DFT results

Within r2SCAN+rVV10, a shorted FeCAP made of (001)-oriented Pca21 Hf<sub>0.5</sub>Zr<sub>0.5</sub>O<sub>2</sub> and Ni(110) electrodes (8 cation planes thick, ordered alloy, fcc Ni strained to fit the film, abrupt single-domain model, polarization counted from cubic fluorite, at the interface that the polarization points toward) (remark: not checked against measurements; the film reconstructed here) is found to have an interfacial Hf–Ni contact density (Hf in the film, Ni in the electrode) of 15.1 per nm², a shortest distance from a film hafnium atom to an electrode nickel atom of 2.57 Å and an average Hf(film)–Ni(electrode) contact distance of 3.12 Å.